Q: What does LDA give for CsCl-type LaIn (space group Pm-3m)?
A: The bulk modulus B is 59 GPa.

Q: What does r²SCAN give for HfMoSi (space group P3m1)?
A: The bulk modulus B is 151 GPa.

Q: What does GGA-PBEsol give for monoclinic CsRb₃Pd₂C₄ (space group No. 8)?
A: The bulk modulus B is 34 GPa.

Task: estimate the GGA-PBEsol result for half-Heusler MgPtSb.
Answer: bulk modulus B 102 GPa

Q: What does GGA-PBEsol give for trigonal CaMg₂N₂ (space group No. 164) (ε_biax = -2.4% in the (0001) plane)?
A: The bulk modulus B is 122 GPa.

Q: What does PET-OMat-S (machine-learned potential) give for rhombohedral TiSiC₂ (space group No. 160)?
A: The bulk modulus B is 172 GPa.

In the lab, PbSe (Fm-3m) at ambient pressure shows a bulk modulus of 48.5 GPa.
Task: estimate the GGA-PBE result for rock-salt PbSe (under 2 GPa).
Answer: bulk modulus B 56 GPa

Q: What does MACE-MPA-0 (machine-learned potential) give for rhombohedral CaCS₃ (space group No. 167) (remark: doubtful: it relaxed to a cell whose proportions differ from the given one's by over 8%)?
A: The bulk modulus B is 34 GPa.

Task: estimate the GGA-PBEsol result for hexagonal AuAg₂Sn (space group No. 187).
Answer: bulk modulus B 100 GPa

Q: What does GGA-PBEsol give for tetragonal ZrWTi₂Ge₄ (space group No. 119)?
A: The bulk modulus B is 136 GPa.

When Rb (bcc, Im-3m) is measured, the bulk modulus is 2.5 GPa.
Task: estimate the GGA-PBEsol result for tetragonal Rb (space group No. 139).
Answer: bulk modulus B 3 GPa

Task: estimate the GGA-PBEsol result for cubic LiNi₂Ge (space group No. 225) (fixed LiNi₂Sn cell).
Answer: bulk modulus B 63 GPa

Task: estimate the GGA-PBEsol result for BaScGeH (space group P-6m2).
Answer: bulk modulus B 50 GPa

When CsCl (CsCl type, Pm-3m) at ambient pressure is measured, the bulk modulus is 18.09 GPa (single crystal, 298 K, adiabatic, ultrasonic pulse).
Task: estimate the PET-OMAD-S (machine-learned potential) result for α-CsCl (space group Pm-3m) (at 1.5 GPa).
Answer: bulk modulus B 26 GPa

Q: What does GGA-PBEsol give for tetragonal TaAs₂ (space group No. 139)?
A: The bulk modulus B is 160 GPa.

As measured, TiC (NaCl structure, Fm-3m) at ambient pressure has a bulk modulus of 242 GPa (from elastic constants).
Task: estimate the GGA-PBEsol result for rock-salt TiC (under 6 GPa).
Answer: bulk modulus B 292 GPa